Computed values

formula  space group  functional  remark  result
rhombohedral GaAlO₃  R3m  r2SCAN+D3(BJ)  -  lowest optical phonon at the zone centre (negative if imaginary) 129.4 cm⁻¹
tetragonal Ti₇Au  P4/mmm  PBEsol+DMFT  -  largest lasting moment of a d shell in the paramagnet 0.309 μB; largest instantaneous moment of a d shell 1.700 μB; mass enhancement of the quasiparticles 1.262
tetragonal Li₂ZnGeS₄  I4̄2m  DFT-r2SCAN  doubtful  electron effective mass 0.42 m_e
PbFCl-type LaSeF  P4/nmm  DFT-PBEsol  -  elastic constant C13 69.84 GPa; elastic constant C33 121.2 GPa; elastic constant C44 45.25 GPa; Poisson's ratio (Hill average) 0.298; longitudinal speed of sound in a polycrystal 4.738 km/s; transverse speed of sound in a polycrystal 2.540 km/s